crystal; symmetry; functional; energy separation between the two highest valence bands [eV]
KZn4SbO7; P63mc; DFT (r2SCAN); 0.00
KTl3(SeO3)2; P-3m1; DFT (r2SCAN); 0.00
Pb9O4Br10; P4/n; r2SCAN+rVV10; 0.00
LiRaH3; Pm-3m; DFT (r2SCAN); 1.30
RbK3(SO4)2; P-3m1; DFT (r2SCAN); 0.00
BiSeCl; Pnma; r2SCAN+rVV10; 0.00
IrGa3; P42/mnm; DFT (r2SCAN); 0.00
Ac2HfN2Se2; I4/mmm; DFT (r2SCAN); 0.00